Relaxed structures from a DFT study of Ca on Ga's site next to S on N's site in GaN (P63mc)

They can include metastable forms, forms that only their symmetry keeps from distorting, and reference structures, such as a clean host or a free molecule. Many lattices were held, and may come from another functional. Learned potentials proposed many of the starting structures, and made any amorphous part.

A supercell with the defect (1 Ca, 35 Ga, 35 N and 1 S atoms), relaxed in r2SCAN:
72
Lattice="-7.9599 2.7574 5.1846 7.9599 -2.7574 5.1846 4.7759 8.2721 5.1846" pbc="T T T"
N -0.014 1.897 1.951
Ga -1.572 0.924 2.593
Ga 1.598 1.175 2.685
N 6.391 -1.846 4.546
N -1.515 0.92 4.529
N 4.788 0.918 4.526
N 3.149 3.628 4.541
N -0.012 3.694 4.534
N 1.607 0.938 4.597
N -3.185 3.664 4.555
Ga 4.821 -0.904 5.181
Ga -3.121 1.809 5.172
Ga 3.216 1.827 5.188
Ga 0.008 1.868 5.184
Ga 6.349 1.875 5.183
Ga -1.602 4.601 5.182
Ga 1.586 4.589 5.179
Ga 4.717 4.585 5.175
Ga 3.122 7.332 5.175
N 4.826 -0.899 7.106
N -3.122 1.833 7.139
N 3.225 1.833 7.111
N -0.008 1.874 7.11
N 6.349 1.865 7.132
N 7.979 4.549 7.135
N -4.744 4.633 7.134
N -1.6 4.607 7.13
N 1.586 4.578 7.131
N 4.733 4.565 7.134
N -0.027 7.31 7.11
N 3.112 7.353 7.14
S 6.366 7.351 7.13
Ga 1.601 1.021 7.72
Ga 0.107 9.135 7.71
Ga -1.537 0.918 7.781
Ga 4.787 0.916 7.788
Ga 7.935 0.972 7.773
Ga 3.16 3.64 7.783
Ga 9.564 3.637 7.782
Ga -3.175 3.676 7.767
Ga -0.016 3.695 7.786
Ga 6.351 3.692 7.768
Ga -1.61 6.436 7.789
Ga 1.541 6.409 7.785
Ga -4.757 6.457 7.788
Ga 4.546 6.316 7.875
Ga 8.185 6.306 7.872
N 1.591 1.242 9.612
N -3.483 9.041 9.603
N 0.305 9.018 9.603
N -0.04 3.738 9.73
N 3.214 3.704 9.72
N 6.345 3.675 9.709
N 9.486 3.665 9.722
N 1.616 6.371 9.723
N -1.611 6.469 9.739
N 4.761 6.433 9.786
N 7.992 6.42 9.789
Ca -1.582 10.097 9.795
Ga 0 1.898 10.358
Ga 3.194 1.875 10.36
Ga 1.602 4.562 10.363
Ga 4.777 4.585 10.37
Ga 7.926 4.559 10.37
Ga 0.041 7.317 10.357
Ga 3.151 7.368 10.358
Ga 6.372 7.355 10.386
N 1.602 4.576 12.317
N 4.779 4.574 12.294
N 3.142 7.374 12.289
N 6.375 7.352 12.395
Ga 4.685 6.394 12.895

A supercell with the defect (1 Ca, 35 Ga, 35 N and 1 S atoms), relaxed in HSE06:
72
Lattice="-7.9599 2.7574 5.1846 7.9599 -2.7574 5.1846 4.7759 8.2721 5.1846" pbc="T T T"
N -0.013 1.898 1.952
Ga -1.572 0.923 2.593
Ga 1.598 1.179 2.687
N 6.392 -1.845 4.546
N -1.515 0.919 4.53
N 4.787 0.918 4.528
N 3.148 3.628 4.54
N -0.012 3.693 4.535
N 1.606 0.94 4.598
N -3.186 3.665 4.555
Ga 4.821 -0.905 5.182
Ga -3.122 1.808 5.169
Ga 3.215 1.828 5.187
Ga 0.007 1.867 5.185
Ga 6.35 1.875 5.182
Ga -1.603 4.6 5.181
Ga 1.585 4.588 5.178
Ga 4.716 4.585 5.173
Ga 3.123 7.33 5.173
N 4.826 -0.9 7.107
N -3.123 1.832 7.14
N 3.224 1.833 7.111
N -0.008 1.873 7.11
N 6.35 1.865 7.133
N -4.746 4.633 7.136
N -1.601 4.606 7.131
N 1.585 4.578 7.131
N 4.733 4.565 7.135
N 7.98 4.55 7.136
N -0.026 7.31 7.11
N 3.114 7.352 7.141
S 6.366 7.351 7.137
Ga 1.601 1.022 7.72
Ga 0.108 9.134 7.71
Ga -1.537 0.918 7.78
Ga 4.787 0.917 7.786
Ga 7.934 0.972 7.772
Ga 3.159 3.64 7.782
Ga 9.564 3.637 7.781
Ga -3.176 3.676 7.767
Ga -0.016 3.695 7.785
Ga 6.35 3.692 7.768
Ga -1.609 6.436 7.787
Ga 1.541 6.409 7.783
Ga -4.757 6.457 7.786
Ga 4.542 6.313 7.876
Ga 8.188 6.304 7.872
N 1.592 1.241 9.612
N -3.482 9.04 9.603
N 0.304 9.02 9.603
N -0.039 3.739 9.73
N 3.213 3.706 9.72
N 6.346 3.676 9.71
N 9.486 3.664 9.722
N 1.617 6.372 9.722
N -1.61 6.469 9.739
N 4.761 6.431 9.786
N 7.993 6.42 9.788
Ca -1.583 10.097 9.802
Ga 0.002 1.899 10.357
Ga 3.192 1.877 10.358
Ga 1.602 4.565 10.361
Ga 4.777 4.583 10.37
Ga 7.928 4.559 10.369
Ga 0.043 7.319 10.355
Ga 3.152 7.368 10.358
Ga 6.372 7.355 10.382
N 1.601 4.577 12.317
N 4.778 4.574 12.294
N 3.143 7.373 12.29
N 6.374 7.352 12.396
Ga 4.685 6.392 12.896

A supercell with the defect (1 Ca, 35 Ga, 35 N and 1 S atoms), relaxed in PBEsol:
72
Lattice="-7.9599 2.7574 5.1846 7.9599 -2.7574 5.1846 4.7759 8.2721 5.1846" pbc="T T T"
N -0.014 1.897 1.952
Ga -1.572 0.924 2.594
Ga 1.598 1.174 2.686
N 6.391 -1.845 4.547
N -1.515 0.92 4.53
N 4.788 0.919 4.526
N 3.15 3.629 4.541
N -0.011 3.694 4.535
N 1.607 0.938 4.597
N -3.185 3.664 4.556
Ga 4.82 -0.904 5.182
Ga -3.122 1.809 5.172
Ga 3.216 1.827 5.187
Ga 0.008 1.868 5.185
Ga 6.349 1.875 5.184
Ga -1.602 4.601 5.183
Ga 1.587 4.589 5.179
Ga 4.718 4.587 5.176
Ga 3.123 7.333 5.176
N 4.826 -0.899 7.107
N -3.122 1.833 7.139
N 3.225 1.833 7.111
N -0.008 1.874 7.11
N 6.349 1.865 7.133
N 7.979 4.549 7.135
N -4.745 4.633 7.135
N -1.6 4.606 7.131
N 1.586 4.578 7.131
N 4.733 4.565 7.134
N -0.027 7.309 7.11
N 3.113 7.354 7.14
S 6.366 7.351 7.117
Ga 1.601 1.023 7.72
Ga 0.11 9.133 7.71
Ga -1.537 0.918 7.782
Ga 4.787 0.917 7.789
Ga 7.935 0.972 7.774
Ga 3.16 3.64 7.784
Ga 9.564 3.637 7.782
Ga -3.175 3.676 7.768
Ga -0.015 3.695 7.787
Ga 6.35 3.692 7.769
Ga -1.609 6.437 7.79
Ga 1.542 6.409 7.785
Ga -4.757 6.457 7.789
Ga 4.546 6.317 7.875
Ga 8.184 6.307 7.871
N 1.591 1.24 9.614
N -3.482 9.043 9.603
N 0.306 9.018 9.603
N -0.04 3.738 9.731
N 3.214 3.703 9.72
N 6.344 3.675 9.709
N 9.487 3.665 9.723
N 1.616 6.37 9.723
N -1.611 6.47 9.74
N 4.76 6.433 9.786
N 7.992 6.42 9.788
Ca -1.581 10.096 9.784
Ga 0.001 1.897 10.36
Ga 3.192 1.874 10.361
Ga 1.602 4.562 10.363
Ga 4.777 4.584 10.37
Ga 7.926 4.558 10.369
Ga 0.04 7.318 10.358
Ga 3.15 7.368 10.358
Ga 6.372 7.355 10.383
N 1.602 4.576 12.317
N 4.779 4.573 12.294
N 3.142 7.374 12.288
N 6.375 7.352 12.396
Ga 4.683 6.393 12.896

A supercell with the defect (1 Ca, 35 Ga, 35 N and 1 S atoms), relaxed in RPBE:
72
Lattice="-7.9599 2.7574 5.1846 7.9599 -2.7574 5.1846 4.7759 8.2721 5.1846" pbc="T T T"
N -0.015 1.896 1.951
Ga -1.573 0.924 2.595
Ga 1.598 1.173 2.685
N 6.392 -1.846 4.547
N -1.514 0.921 4.53
N 4.789 0.918 4.525
N 3.15 3.627 4.542
N -0.011 3.695 4.534
N 1.607 0.936 4.597
N -3.186 3.663 4.557
Ga 4.821 -0.904 5.18
Ga -3.123 1.81 5.174
Ga 3.218 1.825 5.187
Ga 0.009 1.869 5.184
Ga 6.348 1.877 5.184
Ga -1.602 4.601 5.183
Ga 1.587 4.59 5.179
Ga 4.718 4.588 5.177
Ga 3.124 7.334 5.177
N 4.826 -0.897 7.106
N -3.123 1.834 7.139
N 3.227 1.831 7.111
N -0.008 1.874 7.109
N 6.348 1.865 7.133
N 7.977 4.549 7.135
N -4.743 4.631 7.134
N -1.599 4.607 7.131
N 1.587 4.577 7.13
N 4.734 4.566 7.133
N -0.028 7.31 7.109
N 3.112 7.356 7.14
S 6.365 7.351 7.116
Ga 1.601 1.019 7.719
Ga 0.107 9.136 7.707
Ga -1.536 0.918 7.782
Ga 4.788 0.916 7.791
Ga 7.934 0.973 7.773
Ga 3.159 3.639 7.783
Ga 9.565 3.637 7.782
Ga -3.175 3.675 7.767
Ga -0.015 3.695 7.788
Ga 6.35 3.694 7.768
Ga -1.61 6.437 7.792
Ga 1.54 6.409 7.785
Ga -4.756 6.457 7.789
Ga 4.546 6.318 7.875
Ga 8.183 6.307 7.871
N 1.591 1.234 9.616
N -3.479 9.045 9.604
N 0.302 9.02 9.605
N -0.042 3.738 9.732
N 3.215 3.702 9.72
N 6.344 3.675 9.708
N 9.487 3.666 9.723
N 1.615 6.368 9.723
N -1.611 6.472 9.741
N 4.762 6.435 9.787
N 7.99 6.422 9.789
Ca -1.581 10.095 9.793
Ga 0 1.895 10.361
Ga 3.193 1.871 10.362
Ga 1.602 4.558 10.363
Ga 4.778 4.585 10.369
Ga 7.924 4.559 10.368
Ga 0.039 7.318 10.359
Ga 3.148 7.369 10.356
Ga 6.372 7.355 10.385
N 1.602 4.574 12.316
N 4.78 4.574 12.293
N 3.141 7.375 12.287
N 6.375 7.352 12.394
Ga 4.686 6.395 12.893
